Calculated properties

RbZn₂BO₃Br₂ [R32] | SCAN | mean electron mass: 0.43 electron masses
Ca3TiO5 [I4/mcm] | GGA-PBEsol (remark: doubtful) | mean electron mass: 1.66 electron masses
NaCl-type strontium monotelluride, (001) in-plane biaxial strain of -1.5% | WC (remark: doubtful) | mean electron mass: 0.33 electron masses
SnZnO2 [P4mm], at 2 GPa | PBE+D3(BJ) | mean electron mass: 0.46 electron masses
K₂O₆BrCl [R3m], +3.6% [11̄00] uniaxial strain, lateral dimensions fixed | GGA-PBEsol | mean electron mass: 1.05 electron masses
hafnium germanate [Pc] | DFT-LDA | mean electron mass: 0.57 electron masses
MgZnGe₂O₆ [R3] | mBJ | mean electron mass: 0.38 electron masses
ZnGe₂HfO₅ [P3m1] | rVV10 (remark: doubtful: the gap is so narrow that the bands may be inverted) | mean electron mass: 0.60 electron masses
K₃Na₂Br₅ [I4/mmm] | GGA-PBEsol | mean electron mass: 0.36 electron masses
Na₂KS₃ [Amm2], uniaxial [100] strain of +0.75% | GGA-PBE | mean electron mass: 0.51 electron masses
W₄S₅Se₃ [Pm] | r²SCAN (remark: doubtful) | mean electron mass: 0.76 electron masses
orthorhombic zinc silicon nitride | mBJ | mean electron mass: 0.36 electron masses
GaInO3 [R32], +1.5% uniaxial strain along [0001] | r²SCAN | mean electron mass: 0.21 electron masses
ZnCdSe2 [P3m1] | PBE+SOC | mean electron mass: 0.09 electron masses
GaAlN₂ [P3m1], uniaxial [11̄00] strain of +2% | GGA-PBE | mean electron mass: 0.23 electron masses
lead zirconium oxide [Amm2], (001) in-plane biaxial strain of -3% | DFT-LDA | mean electron mass: 0.36 electron masses
Ge2SiN4 [Cc], at 16 GPa | GGA-PBE | mean electron mass: 0.40 electron masses
Ba2ZrTiO6 [Fm-3m], -1.5% uniaxial strain along [110] | DFT-LDA | mean electron mass: 0.56 electron masses
InGaPAs [P-4m2], +0.75% biaxial strain in the (001) plane | DFT-LDA | mean electron mass: 0.03 electron masses
disilver trioxide [Fdd2] | GGA-PBE | mean electron mass: 1.05 electron masses
Ga₄AlPAs₄ [Cm] | GGA-PBE | mean electron mass: 0.07 electron masses
calcite-type GaBO3 [R-3c], +3% biaxial strain in the (10-10) plane | GGA-PBEsol | mean electron mass: 0.53 electron masses
manganese metagermanate [R3c] | r²SCAN (remark: not the ground state) | mean electron mass: 0.26 electron masses
Ge₃Si₃N₈ [Pm], (100) in-plane biaxial strain of -1.2% | PBE+D3(BJ) | mean electron mass: 0.42 electron masses